Calculated properties

TiAgCuAl$_{9}$ (P4mm)
functional: HSEsol
near-Fermi-level density of states (DOS, window half-width ≈ 0.4 eV): 0.343 states/eV per atom